With HSE06, we obtain for In_i^× in In3PAsSb (P-4m2, #115) (pure-element reservoirs, 24-atom supercell) (remark: doubtful: it includes the strain energy of another functional's geometry) a formation energy of 2.4 eV.

With PET-OMat-S (machine-learned potential), we obtain for Te_i^× in Y10Sn3Te3 (P-62m, #189) (pure-element reservoirs, 32-atom supercell) a formation energy of -2.0 eV.

With PBEsol, we obtain for v_Au^× (next to 4 Ag and 8 Au) in VAu6Ag (P4/mmm, #123) (pure-element reservoirs, 32-atom supercell) a formation energy of 0.7 eV.

With HSE06, we obtain for V_Rh^× (8-fold site) in Hf3Rh4In (R-3m, #166) (pure-element reservoirs, 32-atom supercell) (remark: doubtful: it includes the strain energy of another functional's geometry) a formation energy of 1.7 eV.

With r2SCAN, we obtain for V_S^× in CdHgSSe (Pmn21, #31) (pure-element reservoirs, 32-atom supercell) a formation energy of 1.7 eV.

With MACE-MPA-0 (machine-learned potential), we obtain for V_Sc^× (site 1 of 3) in Y3Sc4InN8 (P-4m2, #115) (pure-element reservoirs, 32-atom supercell) a formation energy of 7.8 eV.

Calculations on V_Si^× (next to 4 Si, 4 Ta and 4 Ti) in TaTi2Si3 (P2/m, #10) (pure-element reservoirs, 36-atom supercell) with PBEsol yield a formation energy of 2.2 eV.

Calculations on V_As^× (site 3 of 3) in InAl4P2As3 (Cm, #8) (pure-element reservoirs, 30-atom supercell) with PBEsol yield a formation energy of 4.0 eV.

With MACE-MPA-0 (machine-learned potential), we obtain for O_i^× in Pt5Zn6 (Immm, #71) (zinc-rich, 33 atoms/cell) a formation energy of -0.4 eV.

Calculations on H_i^× in Nb2RuSi2 (C2/m, #12) (pure-element reservoirs, 30-atom supercell) with TM (remark: doubtful: it includes the strain energy of another functional's geometry) yield a formation energy of -0.4 eV.

With LDA, we obtain for a neutral Ca-on-Ga antisite (4-fold site) in Ca2Ir4Ga3Sn (P-4m2) (30-atom cell, from the pure elements) (remark: doubtful: it includes the strain energy of another functional's geometry) a formation energy of 0.1 eV.

With HSE06, we obtain for La_i^× in La6IrO12 (R-3, #148) (pure-element reservoirs, 38-atom supercell) (remark: doubtful: it includes the strain energy of another functional's geometry) a formation energy of -4.6 eV.

With vdW-DF-C09, we obtain for Li_i^× in VB2F8 (C2/m, #12) (pure-element reservoirs, 33-atom supercell) (remark: doubtful: it includes the strain energy of another functional's geometry) a formation energy of -0.8 eV.

With PBEsol, we obtain for Ir_i^× in Y8IrZn2 (P-1, #2) (pure-element reservoirs, 33-atom supercell) a formation energy of -1.1 eV.

With optPBE-vdW, we obtain for V_Ge^× (site 4 of 7) in ordered Ge0.875Si0.125 (Pm, #6) (silicon-rich, 32 atoms/cell) (remark: doubtful: it includes the strain energy of another functional's geometry) a formation energy of 1.9 eV.

With LDA, we obtain for V_Ni^× in NpNi2Si2 (I4/mmm, #139) (pure-element reservoirs, 40-atom supercell) (remark: doubtful: it includes the strain energy of another functional's geometry) a formation energy of 1.8 eV.